Calculated properties

antipolar orthorhombic (Pbca) ZrO2 with Gd on 6.25% of the cation sites and compensating vacancies on 1.56% of the O sites, clamped to the polar phase's (001) plane at +1% biaxial strain, in its own lowest orientation, one quasi-random Zr30Gd2O63 cell
functional: r2SCAN+rVV10
volume per cation: 34.37 Å³
mean in-plane stress (tensile positive): 2.8 GPa

[MoO2(C4H5O6)(OH)(H2O)] in water, octahedral, singlet, ligand bound by 1 alcohol OH and 1 carboxyl O, protonated at alcohol O, carboxyl O and coordinated alcohol O; ligand, in any protonation state: L-tartrate
functional: B3LYP-D4/C-PCM with 12 explicit outer waters
⟨r(Mo–O_carboxyl)⟩: 2.043 Å
mean bond length from Mo to the ligand's alcohol OH: 2.245 Å
⟨r(Mo–O_oxo)⟩: 1.703 Å
mean Mo–O(hydroxo) distance: 1.905 Å
average molybdenum–water bond length: 2.369 Å
hydrogen-bond number N_HB (donor: solute, acceptor: outer waters): 4

outward diffusion of H at the Si-terminated Mo3Si(110) surface, 1.5 H atoms/nm², from its most stable site up to 2.15 Å deep to that on the surface, no tunneling
functional: r2SCAN+rVV10 + harmonic transition-state theory on rescaled rev-vdW-DF2 geometries and vibrations
remark: not checked against measurements
log10 k (k in s⁻¹) at 200 °C: 12.0
log10 k (k in s⁻¹) at 300 °C: 12.2
log10 k (k in s⁻¹) at 400 °C: 12.4

Pd adatom on a free-standing 1H-MoSe2 monolayer with a V_Se2 column vacancy (top and bottom Se of the same column missing), adsorbed state, 79-atom supercell of the sheet
functional: HSE06+rVV10 on r2SCAN+rVV10 geometries
top filled electronic level, measured from the vacuum level on the side where the atom sits: -5.71 eV
LUMO energy relative to the vacuum level on the atom's side: -4.08 eV

HfN (space group Fm-3m), Mo migration by the vacancy mechanism, on Hf's site, paired with a vacancy of Hf, rich limits set by the pure elements or spontaneous vacancies, ignoring other compounds
functional: PBEsol on r2SCAN geometries
remark: the same calculation in r2SCAN missed its lab check; diffusion in real samples may be far faster
activation energy of diffusion with equilibrium vacancies, Hf-rich: 6.30 eV
activation energy of diffusion with equilibrium vacancies, N-rich: 4.40 eV

one Rh atom on suspended single-layer 1H-MoTe2 with one O substituting for Te on the upper side, adsorbed from below
functional: r2SCAN+rVV10
remark: this method missed its lab check
out-of-plane position relative to the sheet center plane: -2.91 Å

germanium (space group Fd-3m), interstitial H at the perfect screw dislocation, Burgers vector 1/2⟨110⟩, line along ⟨110⟩, core structure: glide set, reconstructed with a double period, one defect per 16.1 Å of line
functional: DFT (r2SCAN)
remark: this method missed its lab check in Si
defect–dislocation interaction energy, attraction counted as positive, Fermi energy 0.05 eV above the valence band edge: 0.78 eV
defect–dislocation interaction energy, attraction counted as positive, Fermi energy 0.15 eV above the valence band edge: 0.85 eV

gas-phase reaction SiCl3(NHtBu) → SiCl3 + NHtBu
functional: PBE0-D3(BJ)
Si-N bond distance to the departing ligand in the reactant complex: 1.680 Å
total Wiberg-Mayer bond order to the leaving ligand: 0.92
relaxed bond stiffness (inverse compliance) of the bond being cleaved: 483 N/m
q_Bader(leaving ligand) in the reactant: -0.73 e
vertical bond dissociation energy, electronic energy only: 438 kJ mol⁻¹